Calculated properties

[OFR2] In5Mg3Ni4 [#215]: formation energy = -0.14 eV per atom
[HSE06 hybrid DFT] LaAuSe2 [Pnnm], -1.5% biaxial strain in the (010) plane: lattice constant a = 6.492 Å, lattice constant b = 7.737 Å, lattice constant c = 4.544 Å, density = 7.185 g/cm³, mean distance to the nearest neighbour = 2.585 Å, shortest distance from La to its first shell of neighbours = 3.024 Å